C₁₆H₁₀ZnN₄O₂ (space group P1̄), +1.2% strain applied along the [100] axis
functional: HSE06+D3
longest distance from H to its first shell of neighbours: 1.086 Å
mean transverse strain: -0.351 %

C₁₀H₁₀O₄S₂ (space group P1̄)
functional: HSE06+D3
longest distance from H to its first shell of neighbours: 1.093 Å